Computed values

Within r2SCAN+rVV10//rev-vdW-DF2, the Si-terminated TiSi(210) slab with SiBr3I adsorbed (bulk axes b < c < a) (remark: the same calculation in rev-vdW-DF2 missed its lab check on binding energies; some starts fell apart, so it may be short-lived) is found to have a harmonic free energy of adsorption at 10 Pa and 200 °C of 0.40 eV, a harmonic free energy of adsorption at 10 Pa and 300 °C of 0.66 eV and a harmonic free energy of adsorption at 10 Pa and 400 °C of 0.92 eV.
Mo_i (within the layer) in free-standing monolayer MoSSe (Janus 2H) was studied in rev-vdW-DF2 (remark: the same atoms are lower as another defect; not checked against measurements), where its binding energy of the free neutral atom to the sheet (positive if bound) equals 2.36 eV.
the gas-phase dissociative electron attachment e⁻ + Hf(OMe)4(NCMe) → Hf(OMe)3(NCMe)⁻ + OCH3 (NCMe: acetonitrile) was studied in ωB97M-V//ωB97X-D3(BJ) (remark: not checked against measurements), where its thermodynamic threshold (T = 0 K) equals 3.72 eV.
Within TASK on r2SCAN geometries, SnO2 (P42/mnm) doped on the Sn site at an atomic ratio Si/(Si + Sn) = 3.12% (8.6×10²⁰ cm⁻³) (periodic neutral impurities, r2SCAN lattice of the undoped host, spin-orbit coupling neglected) (remark: the same calculation in HSE06 missed its lab check) is found to have a theoretical shift in bandgap energy from the undoped to the doped crystal (host-like band edges) of -0.170 eV.
CrO2Cl2 on clean Cu(111) (non-dissociative adsorption, θ = 1.14 nm⁻²) was studied in rev-vdW-DF2, where its d_min(O_ads-Cu_surf) equals 2.00 angstrom.
Within scalar-relativistic Hartree-Fock, an isolated pair of neutral Ba and Ta atoms (lowest electronic state found, head-on collision, by centre-of-mass energy) (remark: not checked against measurements; lacks spin-orbit coupling, which matters here) is found to have a closest-approach distance at 1 eV of 2.432 angstrom, a closest-approach distance at 3 eV of 2.194 angstrom, a closest-approach distance at 10 eV of 1.889 angstrom, a closest-approach distance at 30 eV of 1.606 angstrom and a closest-approach distance at 100 eV of 1.293 angstrom.
the reaction WCl2* + H* → WCl* + HCl* on Si-terminated tetragonal WSi2(112) was studied in harmonic transition-state theory on optB88-vdW//rev-vdW-DF2 (remark: the same calculation in rev-vdW-DF2 missed its lab check on barriers), where its log10 of the forward rate constant in site⁻¹ s⁻¹ at 200 °C and unit coverages equals -4.7, its log10 of the forward rate constant in site⁻¹ s⁻¹ at 300 °C and unit coverages equals -1.6, its log10 of the forward rate constant in site⁻¹ s⁻¹ at 400 °C and unit coverages equals 0.6 and its log10 k_b (s⁻¹ per site, unit coverages) at 300 °C equals 9.7.
Within DD-PBE0 on HSE06 geometries, a Cl atom occupying a C lattice site (Cl_C) in 3C-carborundum (3C polytype, charge +2, spin 1/2, about Td symmetry, nucleus: Si with 4 C at 1.87 to 1.90 Å, 3.13 Å from the atom with the most spin, mean of 12 alike) (remark: the cell is far too small for this state) is found to have a ∫(ρ↑ − ρ↓) dV over the atom's Voronoi cell of 0.010 electrons.
Within PBE0-D3(BJ)//ωB97X-D3(BJ), cleavage of the Si(OSiH3)–H bond in gas-phase SiH(OSiH3) (remark: not checked against measurements) is found to have a bond strength (BDE, 0 K) of 2.98 eV.
The etch step *MoBr2 + *Br → MoBr3(g) (the Mo is an adatom, and takes Br from the terrace) on Mo(110) at a terrace loading of 0.9 Br/nm² (1.12 nm² supercell) was studied in r2SCAN+rVV10 (remark: not checked against measurements; other bonds change too), where its reaction energy to the adsorbed products, before desorption equals 0.59 eV.
An O atom (bonded to 4 Zn; 2.82 Å from the defect) at an O vacancy holding one H (charge -1; as H on metal; the missing O was bonded to 1 Ga and 3 Zn; nearest metals Ga at 1.7 Å, Zn at 2.0 Å, Zn at 2.5 Å, Zn at 2.6 Å and Zn at 3.3 Å) in amorphous mixed oxide of indium, gallium and zinc in the atomic proportions 1:1:4 was studied in r2SCAN meta-GGA (remark: such values missed their lab check; a learned potential made the glass; it may ionize in a larger cell; metals trap two of the electrons, and in HSE06 such forms are almost never as stable as charge +1; includes a lasting rearrangement of the glass; the sign means little, as η is near 1), where its ¹⁷O C_Q equals -2.55 MHz and its quadrupolar asymmetry parameter η_Q equals 1.
Within PW6B95-D3(BJ)//ωB97X-D3(BJ), an intermediate of the gas-phase oxidative addition Ru(C2H5)Cp(CO) + H2 → RuH2(C2H5)Cp(CO) (singlet, with both the old and the new bonds) (remark: not checked against measurements) is found to have an enthalpy at 298 K with respect to the infinitely separated reactants of -27.1 kJ mol⁻¹.
Within r2SCAN meta-GGA, a Mg atom occupying a Ta lattice site (Mg_Ta) in rock salt tantalum(IV) carbide [Fm-3m, no. 225] (remark: not checked against measurements) is found to have an Ω_rel of -0.3 Å^3, a slope of the defect formation energy versus biaxial strain in the (001) plane (tensile positive) of 9 meV/% and a strain derivative of the defect formation energy under uniaxial tension along [100] of 4 meV/%.
an isolated neutral Ti–Nb atom pair (lowest electronic state found, relative to the separated-atom limit) was studied in scalar-relativistic Hartree-Fock (remark: not checked against measurements), where its interaction energy ΔE_int at 2 Å equals 2.674 eV.
An O atom (bonded to 2 Ga and 1 Zn; 2.79 Å from the defect) at an O vacancy holding two H (charge +2; as one H on metal and a hydroxyl; the missing O was bonded to 1 In, 1 Ga and 2 Zn; nearest metals Ga at 1.8 Å, In at 2.1 Å, Zn at 2.4 Å, Zn at 2.5 Å and In at 3.5 Å) in amorphous InGaZnO4 quenched at 270 K/ps was studied in LAK on r2SCAN geometries (remark: such values missed their lab check; a learned potential made the glass), where its ¹⁷O C_Q equals 5.67 MHz.
the Si-N cleavage reaction in silicon nitride wet etching by aqueous NH2O⁻ (model cluster Si(NHSiH3)2(OH)-NHSiH3) (3 additional explicit water molecules, 1 M etchant, associative mechanism) was studied in r2SCAN-D4/SMD//B3LYP-D4 (remark: this method missed its lab check), where its free energy of the pre-reaction complex with respect to the isolated reactants at 25 °C equals -17.3 kJ mol⁻¹, its Gibbs free energy of the first transition state (Si-O bond formation) relative to the separated reactants at 25 °C equals 24.0 kJ mol⁻¹, its ΔG of the first intermediate (adduct) vs. separated reactants at 25 °C equals 12.8 kJ mol⁻¹, its G_rel of the 2nd TS (H transfer, 25 °C, reference: reactants at infinite separation) equals 23.1 kJ mol⁻¹, its relative Gibbs energy of the adduct INT2 (25 °C, separated reactants as zero) equals 26.2 kJ mol⁻¹ and its Gibbs free energy of TS3 (Si-N bond cleavage) relative to the separated reactants at 25 °C equals 30.4 kJ mol⁻¹.
the elementary step Si2* → 2 Si* on NiAl(110) with mixed Al/Ni termination was studied in harmonic transition-state theory on rev-vdW-DF2 (remark: this method missed its lab check on barriers; the saddle has no imaginary mode on a rigid slab), where its log10(k_1/s⁻¹), forward step, T = 200 °C equals 9.8, its log10(k_1/s⁻¹), forward step, T = 300 °C equals 10.3, its log10(k_1/s⁻¹), forward step, T = 400 °C equals 10.6 and its log10 k_b (s⁻¹ per site, unit coverages) at 300 °C equals 12.9.
Within r2SCAN+rVV10 on rescaled r2SCAN geometries, P trapped at a vacancy of Ni in NiSi [Pnma] (P next to 5 Ni and 3 Si, one Si atom moved from its own site to a site of Ni, including the vacancy's formation, P taken from PH3 with release of H2, removed Ni referred to the pure element) (remark: not checked against measurements) is found to have a dissolution energy neglecting zero-point vibrations of 2.73 eV and a ΔE_sol (with r2SCAN ZPE correction) of 2.55 eV.
An O atom (bonded to 1 Ga and 3 Zn at 1.93 to 2.04 Å) in amorphous In-Ga-Zn oxide (In:Ga:Zn = 1:1:2) (defect-free, quenched sample 2) was studied in r2SCAN meta-GGA (remark: such values missed their lab check; a learned potential made the glass), where its ¹⁷O C_Q equals 2.54 MHz and its quadrupolar asymmetry parameter η_Q equals 0.73.
hcp Hf (11-27)[1-100] symmetric tilt grain boundary was studied in r2SCAN meta-GGA (remark: not checked against measurements), where its bulk cleavage energy on the grain boundary planes equals 4.30 J m⁻².
Within r2SCAN-D4//ωB97X-D3(BJ), the gas-phase dissociative electron attachment e⁻ + SiH3(iBu) → SiH3 + iBu⁻ (remark: not checked against measurements) is found to have a thermodynamic threshold (T = 0 K) of 3.36 eV.
An O atom (bonded to 2 In and 2 Zn; 3.58 Å from the defect) at an O vacancy holding two H (charge +2; as one H on metal and a hydroxyl; the missing O was bonded to 2 In and 2 Zn; nearest metals In at 2.0 Å, Zn at 2.1 Å, In at 2.7 Å, Zn at 3.3 Å and Zn at 3.4 Å) in amorphous indium-zinc oxide (2:1 In:Zn) was studied in r2SCAN meta-GGA (remark: such values missed their lab check; a learned potential made the glass), where its ¹⁷O C_Q equals 2.64 MHz and its quadrupolar asymmetry parameter η_Q equals 0.23.
Within PBE0-D3(BJ), the gas-phase reaction Mo(CH2CHCH2)4 → Mo(CH2CHCH2)2 + CH2CHCH2CH2CHCH2 (remark: the same calculation in ωB97M-V missed its lab check on main-group barriers; the saddle lies below the separated products; the products need a change of spin) is found to have an activation enthalpy of an individual reaction step at 298 K of 123.4 kJ mol⁻¹ and a transition-state entropy relative to reactants at 298 K and 1 bar, one step of 7 J/(mol K).
Within r2SCAN meta-GGA, diffusion of the Si self-interstitial along the coincidence interface of tetragonal MoSi2(110) with Ti(0001) (4:9 coincidence cell, rotation angle 0.1°, Ti strained by 2.8% and 2.5%) (remark: this method missed its lab check; an idealized interface; metastable, as the host can rebuild around the defect; the defect probably lies lower away from the interface) is found to have a migration activation energy E_a,m parallel to [-111] of 1.07 eV, an in-plane hopping barrier perpendicular to [-111] of 1.07 eV, a lowest activation energy for migration along the boundary minus that in the bulk of 0.65 eV and a migration barrier in the easiest direction minus the bulk's, plus the segregation energy of -4.42 eV.
Within optB88-vdW//r2SCAN+rVV10, the reaction O-H* + MoCl5 → O-MoCl4* + HCl at a full inhibitor layer of phenylphosphonic acid (bound by PhPO3H2 + OH* → PC6H6O3* + H2O; 3.4 per nm²), less one molecule per cell, on amorphous SiO2 with 4.1 OH per nm² (1.45 nm² cell) (remark: not checked against measurements; from a constrained structure, not a true saddle; one patch of a glass that a learned potential made; the slab has a lower form) is found to have an apparent barrier (transition state vs. separated reactants) of 0.41 eV, a reaction barrier from the adsorbed state of 2.30 eV and a TS energy on the inhibited surface relative to that on the uninhibited surface, each at its best site of 1.03 eV.
The reaction Ge-H* + Si2H6 → Ge-SiH3* + SiH4 on Si0.5Ge0.5(100)-(2×1), with one H on each dimer atom (1.22 nm² cell) was studied in r2SCAN+rVV10 (remark: one random arrangement of the alloy), where its d_TS(Ge–Si) of the bond formed in the reaction equals 2.55 angstrom, its d_TS(Si–H) of the bond formed in the reaction equals 1.80 angstrom, its d_TS(Ge–H) of the bond cleaved in the reaction equals 1.92 angstrom and its TS imaginary frequency (lower bound) equals 683 cm^-1.
Within HSE06 hybrid DFT, Mo3Te4 [R-3, no. 148] (r2SCAN lattice parameters and atomic positions) (remark: its Fermi surface is small, so slight doping could change this greatly; this method found a gap on its coarse mesh, which may be false) is found to have an average carrier speed at the Fermi level of 2.70 ×10⁵ m/s.
an interstitial O atom beneath the θ-CuAl2(001) surface with Al termination (least tightly bound of 7 adsorbed O per cell (9.6 per nm²), incorporated at its most favorable site up to 2.15 Å into the slab, with the others kept on the surface) was studied in BEEF-vdW on rescaled rev-vdW-DF2 geometries (remark: the same calculation in rev-vdW-DF2 missed its lab check on pure metals; the layer reconstructs the surface, and other reconstructions may be lower; a host atom moved far off its site), where its energy relative to adsorbed O equals -0.17 eV.
Within r2SCAN+rVV10, the ligand transfer F* + TiCl4 → Cl* + TiFCl3, which hands Cl to a top Hf atom (originally bonded to 5 F and 3 O; already with 1 Cl in place of as many F) on fluorinated (-111)-oriented slab of monoclinic HfO2 with 18.3 × 10¹⁴ fluorine atoms per cm² (1.31 nm² supercell) (remark: this method missed its lab check on barriers; the saddle may be that of another motion; the starting surface has a lower form; the surface is metastable, as it has a lower form) is found to have an energy barrier from the adsorbed state of 0.38 eV, an energy of the transition state relative to the isolated reactants of -0.22 eV and a reverse barrier height referenced to an intermediate of 0.05 eV.
gaseous AuI (name: gold monoiodide) was studied in ωB97M-V//ωB97X-D3(BJ), where its Au 6s character of the excess-electron orbital in the relaxed anion equals 61 %, its I 5p character of the excess-electron orbital in the relaxed anion equals 25 %, its proportion of the additional electron's orbital in the relaxed negative ion not described by the free atoms' occupied shells equals 9 % and its RMS radius of the excess-electron orbital in the relaxed anion equals 2.4 angstrom.
AlN (wurtzite), Lu content 8.33% of cation sites ((0001) film, ε_xx = ε_yy = -2%, single SQS cell (Al44Lu4N48)) was studied in r2SCAN meta-GGA (remark: not checked against measurements), where its open-circuit LA velocity along c, v_L^D equals 9.75 km s⁻¹.
Within LAK on r2SCAN geometries, an O atom (bonded to 1 In and 3 Zn; 3.08 Å from the defect) at an O vacancy holding one H (charge -1; as H on metal; the missing O was bonded to 2 In and 2 Zn; nearest metals Zn at 1.8 Å, In at 2.0 Å, Zn at 2.3 Å, In at 2.7 Å and In at 3.7 Å) in amorphous mixed oxide of indium, gallium and zinc in the atomic proportions 5:1:6 (remark: such values missed their lab check; a learned potential made the glass; it may ionize in a larger cell; metals trap two of the electrons, and in HSE06 such forms are almost never as stable as charge +1) is found to have a ¹⁷O C_Q of -1.39 MHz.